1. decomposition of adsorbed CHNC(CH₃)NC to adsorbed CH₃C(N)NC and adsorbed CH on Al/Co-terminated CoAl(110): rev-vdW-DF2 (remark: this method missed its lab check) activation barrier from the adsorbed reactant 0.96 eV
2. isolated neutral Hf–Hf atom pair, lowest state found, φ defined by V(r) = (Z_1Z_2e²/4πε_0r)φ(r): scalar-relativistic r2SCAN (remark: not checked against measurements; lacks spin-orbit coupling, which matters here) screening function (1.1 Å apart) 0.00227, screening function (1.2 Å apart) 0.00153, screening function (1.3 Å apart) 0.00103, screening function (1.4 Å apart) 0.000683, screening function (1.5 Å apart) 0.000437, screening function (1.6 Å apart) 0.000268